Computed values

At the HSE06 hybrid DFT level, a phosphorus atom occupying a silicon lattice site neighboring a phosphorus atom occupying a silicon lattice site (PSi–PSi) in orthorhombic Si2N2O [Cmc21] (charge +1, spin 1/2, about C1 symmetry, nucleus: P with 3 N at 1.66 to 1.67 Å, part of the defect and with the most spin) (remark: this charge is never the stable one; the isotropic part lacks core polarization) shows a weakest principal phosphorus-31 hyperfine coupling of 3313 MHz, a ³¹P hyperfine parameter Ayy (principal value of intermediate magnitude) of 3317 MHz and a largest-magnitude principal value of the ³¹P hyperfine tensor of 3849 MHz. At the HSE06 hybrid DFT level, Cd on Ga's site next to Cd on Ga's site in zinc-blende GaP [F-43m] (charge -1, spin 1/2, about C2v symmetry, nucleus: P with 4 Ga at 2.35 to 2.36 Å, 3.74 Å from the atom with the most spin, mean of 4 alike) (remark: the isotropic part lacks core polarization) shows a weakest principal phosphorus-31 hyperfine coupling of -0.08 MHz, a ³¹P hyperfine parameter Ayy (principal value of intermediate magnitude) of -0.28 MHz and a largest-magnitude principal value of the ³¹P hyperfine tensor of 24.1 MHz.